Computed values

[PBEsol] Cu4Sn2Te5S (Cm): enthalpy of formation = -0.08 eV/atom
[HSE06] Ba3Zr2O7 (I4/mmm) (remark: doubtful: it includes the strain energy of another functional's geometry): enthalpy of formation = -3.35 eV/atom
[HSE06] chromium platinum nickel phosphide CrPt₄NiP (P4/mmm, no. 123) (remark: doubtful): enthalpy of formation = -0.48 eV/atom
[PET-OMat-S (machine-learned potential)] Mo-Pd-Pt compound MoPdPt (Cmmm, no. 65): enthalpy of formation = -0.24 eV/atom